DFT results

The reaction [C4H9O3P]H* + Ru(EtCp)(dmpd) → [C4H9O3P]Ru(EtCp)* + Hdmpd (Ru(EtCp)(dmpd) = (2,4-dimethylpentadienyl)(ethylcyclopentadienyl)ruthenium) at a full inhibitor layer of butylphosphonic acid (bound by BuPO3H2 + OH* → PC4H10O3* + H2O; 3.4 per nm²), less one molecule per cell, on amorphous SiO2 with 4.1×10¹⁴ OH/cm² (1.45 nm² cell, gas at 10 Pa) was studied in transition-state theory on optB88-vdW//r²SCAN+rVV10 (remark: not checked against measurements; one patch of a glass that a learned potential made; the slab has a lower form; with estimated vibrations), where its EA (Arrhenius) for volatile product desorption at 250 °C equals 1.90 eV and its log10 k_des (k_des in s⁻¹) for the gaseous product at 250 °C equals 1.3.